Calculated properties

Within r2SCAN+rVV10//rev-vdW-DF2, SiHCl2 adsorbed on Ni-terminated δ-Ni2Si(100) (axes b < a < c) precovered with 2.9 CH2CHCH2 per nm² (1.05 nm² cell) (remark: the same calculation in rev-vdW-DF2 missed its lab check on clean surfaces) is found to have a reaction energy to form it from the gases HCl, SiH$_{4}$ and H$_{2}$ of -2.83 eV and a change in adsorbate binding energy from the clean surface (positive = weakened, negative = strengthened) of 0.93 eV.
Within HSE06, interstitial H near the interfaces of the ZrO$_{2}$/SiO$_{2}$/Si(001) structure (0.7 Å into the amorphous SiO2 from interface 2, the first interface of SiO2 with ZrO2, bonded to 1 O at charge +1, bonded to 1 Zr at charge -1, Fermi level at the VBM of Si, against H2 molecules) (remark: one site in one model; the H stays a proton, with its electrons on the stack's own atoms; not checked against measurements) is found to have a ΔH$_{f}$ (q = 0) of 2.11 eV.
Within rev-vdW-DF2, CCC adsorbed on Al/Cu-terminated θ-CuAl$_{2}$(101) (remark: this method missed its lab check; the surface itself rearranges) is found to have a formation energy referenced to gas-phase CH$_{4}$ and H$_{2}$ of 5.82 eV.
the OC(O)CFO adsorbate on Ir(100) was studied in r2SCAN+rVV10//rev-vdW-DF2 (remark: the same calculation in rev-vdW-DF2 missed its lab check), where its ΔE$_{f}$ [H$_{2}$O(g)/CH$_{4}$(g)/HF(g)/H$_{2}$(g) reference] equals 4.10 eV.
AlH$_{3}$I/D0_23-ZrAl$_{3}$(110) (Al-terminated) was studied in optB88-vdW//rev-vdW-DF2 (remark: the same calculation in rev-vdW-DF2 missed its lab check), where its formation energy w.r.t. Al(s) + HI(g) + H$_{2}$(g) equals -2.57 eV.
Within HISS, H_i near the Al$_{2}$O$_{3}$/InAs(001) interface with In termination (0.9 Å into the amorphous Al2O3 from interface 2, the lower cation-terminated (001) face of InAs against Al2O3, bonded to 1 O at charge +1, bonded to 1 Al at charge -1, Fermi level at the VBM of InAs, against H2 molecules) (remark: one site in one model; not converged with the cell's size; its depth differs with its charge; not checked against measurements) is found to have a ΔH$_{f}$ (q = -1) of 1.91 eV.
atomic Al adsorbed on Rh(211) precovered with 5.6 Al per nm² (1.78 nm² cell) was studied in r2SCAN+rVV10//rev-vdW-DF2 (remark: the same calculation in rev-vdW-DF2 missed its lab check on clean surfaces; the slab's lower magnetic state isn't used), where its formation energy relative to Al(s) equals -1.46 eV.
Within rev-vdW-DF2, SiH$_{3}$SiHSiH$_{3}$ on MnP-type RhSi(011) (axes b < a < c), Si termination, precovered with 8.8 Cl per nm² (in-plane cell area 1.58 nm²) (remark: this method missed its lab check on clean surfaces; an adsorbed state may be short-lived) is found to have a formation energy referenced to gas-phase SiH$_{4}$ and H$_{2}$ of -1.62 eV.
Within r2SCAN, interstitial Si near the interface of HfO2/SiO2 on Si(001) (1.7 Å into the amorphous SiO2 from interface 2, the first interface of SiO2 with HfO2, bonded to 2 O at charge +2, bonded to 3 O + 1 Si at charge 0, Fermi level at the VBM of Si, against Si) (remark: one site in one model; includes a wider rearrangement of the stack; the defect moves or rebonds away from this site; not checked against measurements) is found to have a ΔH$_{f}$ (q = 0) of 2.71 eV.
adsorbed CH$_{2}$CNCCH$_{2}$ on Co/Si-terminated CoSi$_{2}$(110) was studied in optB88-vdW//rev-vdW-DF2 (remark: the same calculation in rev-vdW-DF2 missed its lab check), where its reaction energy to form it from the gases CH$_{4}$, NH$_{3}$ and H$_{2}$ equals 4.48 eV.
Within HSE06, interstitial O near the interface of monoclinic HfO2(001) on amorphous SiO2 (2.2 Å into the monoclinic HfO2 from interface 1, bonded to 2 Hf + 1 O at charge +2, bonded to 2 Hf + 1 Si at charge -2, Fermi level at the VBM of monoclinic HfO2, against O2 molecules) (remark: one site in one model; not converged with the cell's size; its depth differs with its charge; not checked against measurements) is found to have a ΔH$_{f}$ (q = +2) of -1.62 eV.
SiH2Cl adsorbed on Si-terminated tetragonal WSi2(112) precovered with 14.5 Si per nm² (1.24 nm² cell) was studied in rev-vdW-DF2 (remark: this method missed its lab check on clean surfaces; the surface itself rearranges; the search may have missed a lower arrangement of the layer), where its reaction energy to form it from the gases SiH$_{4}$, HCl and H$_{2}$ equals -1.88 eV and its change in adsorbate binding energy from the clean surface (positive = weakened, negative = strengthened) equals -0.18 eV.
Within rev-vdW-DF2, CH$_{2}$CHCH adsorbate on NiAl(100), Al-terminated (remark: this method missed its lab check) is found to have a formation energy referenced to gas-phase CH$_{4}$ and H$_{2}$ of 1.83 eV.
an O vacancy in amorphous In-Mg oxide (In:Mg = 5:1) (mean over sites, Fermi level at the conduction band minimum, against ½O2) was studied in DD-PBE0 (remark: a learned potential made the glass; not checked against measurements), where its charged-state formation energy (q = +2) equals 2.84 eV.
Cl on O's site in amorphous Ga-Zn oxide (Ga:Zn = 5:1) (at an O site originally bonded to Ga at 1.79 Å, Ga at 1.88 Å, Ga at 1.91 Å, Fermi level at the conduction band minimum, against ½Cl2 and ½O2) was studied in HSE06 (remark: a learned potential made the glass; not checked against measurements; one site in one model; the ion has left its site, so it's more like an interstitial near a neutral vacancy), where its charged-state formation energy (q = -1) equals 2.06 eV.
Within HISS, a vacant Ge site near the interface between a SiO$_{2}$ layer and the underlying Si$_{0.75}$Ge$_{0.25}$(110) held at the in-plane lattice constant of Si (4.8 Å into the Si$_{0.75}$Ge$_{0.25}$ from interface 1, site bonded to 1 Ge and 3 Si, Fermi level set to the Si$_{0.75}$Ge$_{0.25}$ valence-band maximum, relative to Ge) (remark: one site in one model; the defect moves or rebonds away from this site; its rebonding leaves an atom further out short of a bond; not converged with the cell's size; not checked against measurements) is found to have a ΔH$_{f}$ (q = -3) of 7.00 eV and a ΔH$_{f}$ (q = -4) of 8.57 eV.
Within HISS, the chlorine-on-oxygen substitutional defect in amorphous indium-gallium-zinc oxide (In:Ga:Zn molar ratio of 1:1:2) (host O site with Zn/In/Zn/In neighbours originally at 1.98/2.11/2.13/2.21 Å, E$_{F}$ at CB minimum, w.r.t. ½Cl$_{2}$ and ½O$_{2}$) (remark: a learned potential made the glass; not checked against measurements; one site in one model; includes a lasting rearrangement of the glass) is found to have a charged-state formation energy (q = +1) of 2.31 eV.
an O vacancy near the interface of amorphous La2O3 on amorphous SiO2 (3.3 Å into the amorphous SiO2 from interface 1, at a site bonded to 2 Si, Fermi level at the VBM of amorphous La2O3, against O2 molecules) was studied in HISS (remark: one site in one model; not converged with the cell's size; not checked against measurements), where its ΔH$_{f}$ (q = -2) equals 15.25 eV.
O at an interstitial site in amorphous In-Zn oxide (In:Zn = 5:1 at. ratio) (site where the defect resides as a peroxide in charge state 0, first O coordinated by In (2.13, 2.21 Å), second O by In (2.14, 2.33, 2.63 Å), Fermi level at the conduction band minimum, relative to ½O$_{2}$) was studied in HSE06 (relaxed in HSE06) (remark: a learned potential made the glass; not checked against measurements, and a related check on crystals missed; one site in one model; includes a lasting rearrangement of the glass), where its charged-state formation energy (q = -1) equals 0.97 eV and its charged-state formation energy (q = -2) equals 0.07 eV.
Within HSE06, F on O's site in amorphous In-Ga-Zn oxide (In:Ga:Zn = 1:4:1) (at an O site originally bonded to Ga at 1.87 Å, Ga at 2.10 Å, In at 2.18 Å, Fermi level at the conduction band minimum, against ½F2 and ½O2) (remark: a learned potential made the glass; not checked against measurements; one site in one model) is found to have a charged-state formation energy (q = +1) of -1.59 eV.
C at an interstitial site near the interface of nitrided SiO$_{2}$ on 4H-SiC(11$\bar{2}$0) (0.9 Å into the 4H-SiC from interface 2, bonded to 1 O at charge +2, bonded to 1 N + 3 Si at charge -2, Fermi level at the VBM of 4H-SiC, against graphite) was studied in r2SCAN (remark: one site in one model; not checked against measurements), where its ΔH$_{f}$ (q = +1) equals 4.33 eV, its ΔH$_{f}$ (q = 0) equals 5.03 eV and its ΔH$_{f}$ (q = -1) equals 7.41 eV.
interstitial H near the interface of SiO$_{2}$ on Si$_{0.5}$Ge$_{0.5}$(001) strained to Si (1.1 Å into the amorphous SiO2 from interface 2, bonded to 2 Si at charge +1, bonded to 1 Si at charge -1, Fermi level at the VBM of Si0.5Ge0.5, against H2 molecules) was studied in HISS (remark: one site in one model; its rebonding leaves an atom further out short of a bond; not checked against measurements), where its ΔH$_{f}$ (q = 0) equals 1.20 eV.
interstitial O in a non-crystalline In-Ga-Zn mixed oxide (In:Ga:Zn = 2:1:2 by moles of metal) (site hosting a peroxide (O₂²⁻) unit at defect charge 0, one O lying 1.94 and 1.95 Å from two Zn, the other 1.90 Å from Ga and 2.10 Å from Zn, electron chemical potential at the CBM, ½O$_{2}$ reference state) was studied in HSE06 (remark: a learned potential made the glass; not checked against measurements, and a related check on crystals missed; a single hole may be bound too weakly; one site in one model; includes a lasting rearrangement of the glass; a lower form of another sort isn't counted), where its charged-state formation energy (q = -1) equals 0.62 eV.
Within r2SCAN+rVV10//rev-vdW-DF2, NiCl adsorbed on the Si-terminated NiSi$_{2}$(111) surface pre-covered by 7.8 H nm⁻² (in-plane cell area 1.15 nm²) (remark: the same calculation in rev-vdW-DF2 missed its lab check on clean surfaces; an adsorbed state may be short-lived) is found to have a formation energy w.r.t. Ni(s) + HCl(g) + H$_{2}$(g) of -0.43 eV and a change in adsorbate binding energy from the clean surface (positive = weakened, negative = strengthened) of 0.99 eV.
Hf(cyclo[CCHCHCHCH])(N(CH3)2)3 adsorbed on Hf/N-terminated HfN(100) was studied in RPBE//rev-vdW-DF2 (remark: the same calculation in rev-vdW-DF2 missed its lab check; an adsorbate's ring lies on the surface, and has nearly left its metal), where its formation energy taking Hf(s), CH$_{4}$(g), NH$_{3}$(g) and H$_{2}$(g) as the reference states equals 10.92 eV.
Within r2SCAN+rVV10//rev-vdW-DF2, Cu(dmap) adsorbed on Al/Cu-terminated η2-CuAl(001) (axes b < c < a) (dmap: 1-dimethylamino-2-propoxide) (remark: the same calculation in rev-vdW-DF2 missed its lab check) is found to have an energy of formation from Cu(s), CH$_{4}$(g), H$_{2}$O(g), NH$_{3}$(g) and H$_{2}$(g) of 3.14 eV.
Within HSE06, oxygen interstitial close to the amorphous HfO$_{2}$/amorphous InGa$_{3}$Zn$_{2}$O$_{8}$ interface (1.0 Å into the amorphous InGa3Zn2O8 from interface 2, bonded to 1 Hf + 1 In + 2 O at charge +2, bonded to 2 Hf + 1 In at charge -2, Fermi level at the VBM of amorphous InGa3Zn2O8, against O2 molecules) (remark: one site in one model; the defect moves or rebonds away from this site; not converged with the cell's size; not checked against measurements) is found to have a ΔH$_{f}$ (q = -2) of 4.88 eV.
O-vacancy defect near the interface of an amorphous La$_{2}$O$_{3}$ film on amorphous HfO$_{2}$ (3.5 Å deep in amorphous La$_{2}$O$_{3}$ measured from interface 1, site bonded to 4 La atoms, Fermi level at its own VBM, O$_{2}$ molecules as reservoir) was studied in HISS (remark: one site in one model; includes a wider rearrangement of the stack; not converged with the cell's size; not checked against measurements), where its ΔH$_{f}$ (q = +1) equals 1.65 eV, its ΔH$_{f}$ (q = 0) equals 6.13 eV, its ΔH$_{f}$ (q = -1) equals 11.29 eV and its ΔH$_{f}$ (q = -2) equals 16.16 eV.
Within r2SCAN, interstitial O near the interface of amorphous HfO2 on amorphous In2O3 (6.9 Å into the amorphous In2O3 from interface 1, bonded to 2 O at charge +2, bonded to 4 In at charge -2, Fermi level at the VBM of amorphous In2O3, against O2 molecules) (remark: one site in one model; not checked against measurements) is found to have a ΔH$_{f}$ (q = 0) of 0.68 eV.
amorphous indium zinc oxide (2:1 In:Zn) with one O replaced by Cl (averaged over sites, Fermi level at E$_{C}$, chemical potentials from ½Cl$_{2}$ and ½O$_{2}$) was studied in HSE06 (remark: a learned potential made the glass; not checked against measurements; some sites trap no further electrons), where its charged-state formation energy (q = +1) equals 0.87 eV.
interstitial oxygen near the interface between HfO$_{2}$ and Si(001) (7.8 Å into the Si from interface 2, the lower (001) face of Si against HfO2, bonded to 2 Si at charge 0, Fermi level at the VBM of Si, against O2 molecules) was studied in HSE06 (remark: one site in one model; not converged with the cell's size; not checked against measurements), where its ΔH$_{f}$ (q = 0) equals -2.77 eV.
Within rev-vdW-DF2, CH$_{2}$OH on I-precovered Mo(110) (6.2 I/nm²) (in-plane cell area 1.12 nm²) (remark: this method missed its lab check on clean surfaces) is found to have a reaction energy to form it from the gases CH$_{4}$, H$_{2}$O and H$_{2}$ of 1.35 eV and a change in adsorbate binding energy from the clean surface (positive = weakened, negative = strengthened) of 0.87 eV.